With HSE06 hybrid DFT, we obtain for the (110) surface of YPd2Sn [Fm-3m] (4.7 Å film) a calculated VBM–CBM gap of 0.0 eV. In the lab, bulk YPd2Sn (D0_3 (BiF3 type), Fm-3m) shows a band gap of 0 eV (a metal, no gap).
With r2SCAN meta-GGA, we obtain for Cd3ZnTe4 [Cm] a calculated VBM–CBM gap of 1.3 eV.
Calculations on the (101) surface plane of WMo4Si3 [I4/mcm, tetragonal] (6.6 Å film) with HSE06 hybrid DFT yield a calculated VBM–CBM gap of 0.0 eV.
With MS-B86bl, we obtain for a sheet of ZrSnS2Se2 [Pmn21] (1 layer) a calculated VBM–CBM gap of 0.4 eV.
With r2SCAN meta-GGA, we obtain for the (11-20) surface plane of Co3PtNi2 [P3m1, trigonal] (5.1 Å film) a calculated VBM–CBM gap of 0.0 eV.
With HSE06 hybrid DFT, we obtain for FePd3Pt [Cm, monoclinic] a calculated VBM–CBM gap of 0.0 eV.
With HSE06+D3, we obtain for a 2D slab of Sr2SnI6 [C2/m, monoclinic] (1 layer) a calculated VBM–CBM gap of 3.2 eV.
With WC, we obtain for the (001) surface plane of AuSn4Sb [C2/c, monoclinic] (8.8 Å film) a calculated VBM–CBM gap of 0.0 eV.
Calculations on the (10-10) surface of SrIrZn2 [R-3m] (9.9 Å film) with HSE06 hybrid DFT yield a calculated VBM–CBM gap of 0.0 eV.
With DFT-LDA, we obtain for ZnAlAsS [R3m, rhombohedral] a calculated VBM–CBM gap of 1.1 eV.
With HISS, we obtain for LuSeO3F [P21/m] a calculated VBM–CBM gap of 6.2 eV.
Calculations on the (101) surface plane of Mg2Sc2Ir4B [I4/mmm, tetragonal] (14.0 Å film) with DFT (PBEsol) yield a calculated VBM–CBM gap of 0.0 eV.